Simulation summary

SrNpVO6 [P312] | r²SCAN | site moments (Np): 1.21 μB | site moments (V): 0.69 μB | site moments (O): -0.06 μB